Calculated properties

We ran r²SCAN+rVV10 on a surface O atom (bonded to 3 Hf; 3.9 Å below the adsorbate-free surface's top heavy atom) beside reacted GeCl4 (split into Cl3Ge (on O) and Cl (on Hf)) on amorphous HfO2 surface with OH at an areal density of 6.7 nm⁻² (adsorbed at an areal density of 0.84/nm²) (remark: one small patch, and a learned potential made the glass; other products may be lower) and found that its shortest bond length O-Hf is 2.00 Å and its longest bond length O-Hf is 2.15 Å.